Simulation summary

When Zr on Al's site next to interstitial H in wurtzite AlN (P63mc) (charge -1, spin 1/2, about Cs symmetry, nucleus: Al with 4 N at 1.81 to 1.90 Å, 3.23 Å from the atom with the most spin, mean of 2 alike) is calculated with HSE (remark: the isotropic part lacks core polarization), the isotropic ²⁷Al hyperfine coupling a is 52.3 MHz and the axial ²⁷Al hyperfine coupling b (A∥ = a + 2b) is 2.54 MHz.

When a Cr substitutional on Al in alpha-alumina (charge +1, spin 1, about C1 symmetry, nucleus: Al with 6 O at 1.83 to 2.02 Å, 2.83 Å from the atom with the most spin) is calculated with PBEsol on HSE06 geometries (remark: the isotropic part lacks core polarization), the isotropic ²⁷Al hyperfine coupling a is 4.46 MHz and the axial ²⁷Al hyperfine coupling b (A∥ = a + 2b) is 0.93 MHz.